{"formula": "Ti2SSe2Te", "sg": "P3m1", "xc": "rev-vdW-DF2", "DOS within ~0.2 eV of EF [states/eV per atom]": 0.557}
{"formula": "SrSnO2S", "sg": "P4/mmm", "xc": "r2SCAN", "remark": "doubtful", "DOS within ~0.2 eV of EF [states/eV per atom]": 0.026}
{"formula": "Cu3GeO4", "sg": "Cm", "xc": "rev-vdW-DF2", "DOS within ~0.2 eV of EF [states/eV per atom]": 0.532}
{"formula": "PbGe2C", "sg": "R3m, #160", "case": "(11-20) in-plane biaxial strain of +1.6%", "xc": "LDA", "DOS within ~0.2 eV of EF [states/eV per atom]": 0.074, "strain energy per atom [meV atom⁻¹]": 5.825, "half-trace of the in-plane stress tensor (compression negative) [GPa]": 2.877}
{"formula": "CuCl2", "sg": "P4/mmm", "xc": "LDA", "remark": "doubtful", "DOS within ~0.2 eV of EF [states/eV per atom]": 0.738}
{"formula": "WNbS3Se", "sg": "P3m1, #156", "case": "+1% strain applied along the [11-20] axis", "xc": "optB86b-vdW", "DOS within ~0.2 eV of EF [states/eV per atom]": 0.453}
{"formula": "beta-brass (CuZn)", "sg": "Pm-3m", "xc": "r2SCAN", "DOS within ~0.2 eV of EF [states/eV per atom]": 0.235, "mean carrier speed at the Fermi energy [10⁵ m/s]": 13.45}
{"formula": "TaWGe2Si2", "sg": "C2/m", "xc": "PBEsol", "remark": "doubtful: the k-mesh, or the interpolation on it, may be too coarse", "DOS within ~0.2 eV of EF [states/eV per atom]": 0.257}
{"formula": "SnReS4", "case": "sheet", "xc": "r2SCAN", "DOS within ~0.2 eV of EF [states/eV per atom]": 0.141}
{"formula": "MoTiSnS6", "sg": "Cm, #8", "xc": "LDA", "DOS within ~0.2 eV of EF [states/eV per atom]": 0.470}
{"formula": "Co2Ru2NbTa", "sg": "Imm2, #44", "xc": "AM05", "DOS within ~0.2 eV of EF [states/eV per atom]": 1.371}
{"formula": "TaK2Cl6", "sg": "Fm-3m, #225", "xc": "PBEsol", "DOS within ~0.2 eV of EF [states/eV per atom]": 0.796}
{"formula": "NiCoMoTi", "sg": "F-43m, #216", "xc": "r2SCAN", "DOS within ~0.2 eV of EF [states/eV per atom]": 1.301, "mean carrier speed at the Fermi energy [10⁵ m/s]": 1.987}
{"formula": "Fe2CoNi", "sg": "P4/mmm", "xc": "PBEsol", "DOS within ~0.2 eV of EF [states/eV per atom]": 1.173, "mean carrier speed at the Fermi energy [10⁵ m/s]": 2.799, "spin polarization near the Fermi level [%]": 6.23, "maximum spin magnetic moment on a single atom [μB]": 2.265}
{"formula": "WNbSSe3", "sg": "P3m1, #156", "case": "(0001) in-plane biaxial strain of -1%", "xc": "vdW-DF", "DOS within ~0.2 eV of EF [states/eV per atom]": 0.488}
{"formula": "Pt2GePb", "sg": "Pmn21, #31", "xc": "LDA", "DOS within ~0.2 eV of EF [states/eV per atom]": 0.338}
{"formula": "GeSi3C", "sg": "R3m, #160", "xc": "rev-vdW-DF2", "DOS within ~0.2 eV of EF [states/eV per atom]": 0.070}
{"formula": "Pt3IrGeSi3", "sg": "Pm", "xc": "r²SCAN+rVV10", "DOS within ~0.2 eV of EF [states/eV per atom]": 0.238}
{"formula": "ordered Hf0.5Ti0.5Se2", "case": "nanosheet", "xc": "LDA+SOC", "remark": "doubtful", "DOS within ~0.2 eV of EF [states/eV per atom]": 0.164}
{"formula": "PbGa4Si", "sg": "R3m, #160", "xc": "r²SCAN+rVV10", "DOS within ~0.2 eV of EF [states/eV per atom]": 0.394}
{"formula": "NbN", "sg": "P63mc, #186", "xc": "PBEsol", "DOS within ~0.2 eV of EF [states/eV per atom]": 0.290, "mean carrier speed at the Fermi energy [10⁵ m/s]": 3.310}
{"formula": "ordered Ta0.5Nb0.5N", "sg": "Pmm2, #25", "case": "(010) in-plane biaxial strain of +2%", "xc": "PBE", "remark": "doubtful", "DOS within ~0.2 eV of EF [states/eV per atom]": 0.052}
{"formula": "NbTaCN", "sg": "P3m1, #156", "xc": "LDA", "DOS within ~0.2 eV of EF [states/eV per atom]": 0.407, "mean carrier speed at the Fermi energy [10⁵ m/s]": 4.533}
{"formula": "ZnNi3", "sg": "Pm-3m, #221", "xc": "r²SCAN+rVV10", "DOS within ~0.2 eV of EF [states/eV per atom]": 0.681, "mean carrier speed at the Fermi energy [10⁵ m/s]": 3.396, "spin polarization near the Fermi level [%]": -58.44, "maximum spin magnetic moment on a single atom [μB]": 0.501}
{"formula": "Bi2Sn2Ni3", "sg": "Cm, #8", "case": "(010) in-plane biaxial strain of -2%", "xc": "LDA", "remark": "doubtful: the k-mesh, or the interpolation on it, may be too coarse", "DOS within ~0.2 eV of EF [states/eV per atom]": 0.420}
{"formula": "TaSiC2", "sg": "R3m", "xc": "r²SCAN+rVV10", "DOS within ~0.2 eV of EF [states/eV per atom]": 0.364, "mean carrier speed at the Fermi energy [10⁵ m/s]": 3.782}
{"formula": "beta-tin Ge", "xc": "r²SCAN+rVV10", "DOS within ~0.2 eV of EF [states/eV per atom]": 0.362, "mean carrier speed at the Fermi energy [10⁵ m/s]": 14.15}
{"formula": "FeSb2", "sg": "I4/mcm, #140", "case": "+0.5% strain applied along the [001] axis", "xc": "PBEsol", "DOS within ~0.2 eV of EF [states/eV per atom]": 0.838, "maximum spin magnetic moment on a single atom [μB]": 1.479, "strain energy per atom [meV atom⁻¹]": 0.244, "uniaxial stress (+ tensile, − compressive) [GPa]": 0.785}
{"formula": "bcc Cs", "xc": "PBE+D3(BJ)", "DOS within ~0.2 eV of EF [states/eV per atom]": 1.130, "mean carrier speed at the Fermi energy [10⁵ m/s]": 6.298}
{"formula": "Sn4C3Ge", "sg": "P3m1, #156", "case": "(11-20) in-plane biaxial strain of -3.6%", "xc": "rev-vdW-DF2", "DOS within ~0.2 eV of EF [states/eV per atom]": 0.168, "strain energy per atom [meV atom⁻¹]": 25.38, "half-trace of the in-plane stress tensor (compression negative) [GPa]": -5.957}
{"formula": "ZnPtCd2", "sg": "P4/mmm, #123", "case": "(001) in-plane biaxial strain of -2.4%", "xc": "PBEsol", "DOS within ~0.2 eV of EF [states/eV per atom]": 0.345, "mean carrier speed at the Fermi energy [10⁵ m/s]": 9.606, "half-trace of the in-plane stress tensor (compression negative) [GPa]": -2.723}
{"formula": "Sr2AgTlO4", "sg": "P4/mmm", "xc": "PBEsol", "DOS within ~0.2 eV of EF [states/eV per atom]": 0.043}